First-principles data

| compound | theory | remark | ΔE_rxn (species adsorbed separately) [eV] |
|---|---|---|---|
| *CHCHCHCHCH → *CHCHCHCHC + *H on Mo5Si3(110) (Si-terminated) | RPBE//rev-vdW-DF2 | not checked against measurements | -0.16 |
| the reaction BF3* → BF2* + F* on Ir(100) | r2SCAN+rVV10//rev-vdW-DF2 | not checked against measurements | 0.29 |